- Au2In3Sb in #160, cadmium atom occupying an indium lattice site (site 1 of 3), substituted fraction x = 1/12: DFT-PBE (remark: doubtful: it includes the strain energy of another functional's geometry) substitution energy -0.02 eV
- Au5CuSn6 in #148: WC mean density of states in a window of roughly ±0.4 eV centred on EF 0.346 states/eV per atom
- NbRu2Ti in Fm-3m, (110) surface, 6.6 Å film: DFT-PBEsol work function 4.61 eV
- MgCdSn2O6 in R3, neutral O interstitial, 40-atom cell, from the pure elements: DFT-PBE defect formation enthalpy ΔHf 1.76 eV